Calculated properties

Formula	Case	Theory	Remark	k_stretch(F–B) for the nearest B [eV/Å²]	Bond-stretching force constant between fluorine and each of its 2nd to 4th closest boron atoms [eV/Å²]
zinc blende BN	point defect F_N, neutral charge state	HSE06	from a small supercell, whose images affect the defect strongly; rough, as a distortion around the defect is nearly unstable	0.8	-2.0